With DFT-PBEsol, we obtain for the (11-20) surface of NaBeSb [P63/mmc] (8.3 Å film) an IP of 4.63 eV.
Calculations on neutral Se_Sn (next to 4 Se and 2 Te) in Sn3TeSe3 [P21/m, monoclinic] (28-atom supercell) with rev-vdW-DF2 yield a density of states N(E) averaged over approximately E_F ± 0.4 eV of 0.409 states/eV per atom.